Computed values

BiInTe₂ (space group No. 166) | HSE06 with spin-orbit coupling | HSE06 separation of the Weyl nodes closest to the Fermi level: 0.00 Å⁻¹ | log10 of the conduction electron concentration in cm⁻³ at 300 K (HSE06): 18.1